## Au3F8 [P21/c], O substituting for F (site 1 of 4), 3.12% O
HSE06+D3(BJ) results
density of electronic states g(E) within roughly 0.4 eV on either side of the Fermi level: 0.191 states/eV per atom

## orthorhombic NbV₃S₈ (niobium vanadium sulfide) [#44]
r2SCAN+D3(BJ) results
ρ: 3.890 g/cm3
average nearest-neighbor distance: 2.376 Å
unit cell dimension a: 3.223 Å
lattice constant b: 23.86 Å
unit cell dimension c: 5.574 Å
average bond length from Nb to its 6 closest atoms: 2.440 Å

## trigonal MgHg₂ZnS₄ (magnesium mercury zinc sulfide) [#156]
HSE06 results
ΔEf: -0.74 eV per atom

## monoclinic Sn₂Ge₃S₂Se₃(010) slab [#8], 7.9 Å slab
WC results
remark: doubtful: it includes the strain energy of another functional's geometry
surface energy: 0.30 J/m2

## orthorhombic Ag₂TlAsS₄(010) slab [#23], 10.1 Å slab
r²SCAN results
EA: 4.14 eV

## orthorhombic Al₂BP₃(100) slab [#44], 9.0 Å slab
r2SCAN+D3(BJ) results
surface energy: 1.13 J/m2

## monoclinic Cd₂SnBr₆ (cadmium tin bromide) [#12]
optB86b-vdW results
calculated bandgap energy: 2.12 eV

## orthorhombic ordered Cd₀.₅Zn₀.₅Te(010) slab [#26], 7.7 Å slab
GGA-PBEsol results
EA: 3.59 eV

## cubic Ti-Ir-Zn-Ga compound TiIrZnGa(110) slab [#216], 10.8 Å slab
HSE06 results
calculated bandgap energy: 0.00 eV

## orthorhombic LiH₂OCl [#51], Br_Cl, 1/8 substitution
HSE06 results
calculated maximum gap around the Fermi energy: 6.384 eV
calculated ε(lowest unoccupied) − ε(highest occupied): 6.384 eV

## ordered In₀.₅Al₀.₅Cl₃, two-dimensional structure
HISS results
calculated maximum gap around the Fermi energy: 6.119 eV
calculated ε(lowest unoccupied) − ε(highest occupied): 6.119 eV

## cubic Mg-La-Rh compound MgLaRh₄ [#216], V_Rh⁰, 24-site supercell, all Δμ = 0 relative to the elemental phases
r²SCAN results
E_form: 1.40 eV

## Ti4Ru5Sn [P4/mmm], (110) surface, 8.7 Å film
r²SCAN results
calculated bandgap energy: 0.00 eV

## shandite Co3Sn2Se2 [R-3m], neutral Se vacancy, 28-atom cell
r²SCAN results
density of electronic states g(E) within roughly 0.4 eV on either side of the Fermi level: 0.391 states/eV per atom
spin polarisation in the vicinity of the Fermi level: -27.21 %
total spin moment ms of the cell: 16.08 μ_B
max. atomic spin moment ms: 1.762 μ_B

## trigonal KPbIrH₆ (potassium lead iridium hydride) [#156], Sn_Ir, 12.5% Sn-doped
HSE06 results
calculated maximum gap around the Fermi energy: 1.875 eV
calculated ε(lowest unoccupied) − ε(highest occupied): 0.000 eV

## tetragonal ordered Hf₀.₅Zr₀.₅Ga(110) slab [#109], 8.1 Å slab
HISS results
density of electronic states g(E) within roughly 0.2 eV on either side of the Fermi level: 0.534 states/eV per atom